DFT results

According to transition-state theory on optB88-vdW//r2SCAN+rVV10 (no better than guessing on published processes), the initial uptake of MoF6 after the inhibitor butanethiol (100 Pa; a full layer wherever it stays) on clean (100) face of TiN versus amorphous Si<sub>3</sub>N<sub>4</sub> carrying 4.3 NH<sub>2</sub> and 4.3 NH groups per square nanometer (precursor pressure of 10 Pa) (remark: r2SCAN+rVV10 missed its lab check on sticking probabilities; first steps on ideal surfaces, not a film's selectivity; one patch of a glass that a learned potential made; the limits are for a further step that takes 1 s or no time; the slab has a lower form; this approach missed its lab check on selectivity; uptake on TiN(100) is rough) has a lower-bound estimate of the decadic logarithm of the uptake-rate ratio of TiN(100) to Si<sub>3</sub>N<sub>4</sub> at 550 °C of -10.8 and a log10 of the TiN(100)/Si<sub>3</sub>N<sub>4</sub> uptake rate ratio, upper limit, at 550 °C of -7.5.